Calculated properties

Zr3S2Se4 [P-3m1] (+2% biaxial strain parallel to (0001)) was studied in rVV10, where its strain energy equals 7.862 meV atom⁻¹ and its half-trace of the in-plane stress tensor (compression negative) equals 2.481 GPa.
Within r2SCAN meta-GGA, chalcopyrite-type ZnSnSb2 (under uniaxial strain of -3% in the [110] direction) is found to have a strain energy of 6.942 meV atom⁻¹ and a uniaxial stress (tension positive) of -2.365 GPa.
Li3Sb [Fm-3m] (+3% biaxial strain in the (001) plane) was studied in SevenNet-0 (machine-learned potential), where its strain energy equals 2.664 meV atom⁻¹ and its half-trace of the in-plane stress tensor (compression negative) equals 0.786 GPa.
Within Tersoff (force field), Ge5Si3 [R3m] (+2.4% uniaxial strain along [11-20]) is found to have a strain energy of 5.574 meV atom⁻¹ and a uniaxial stress (tension positive) of 3.449 GPa.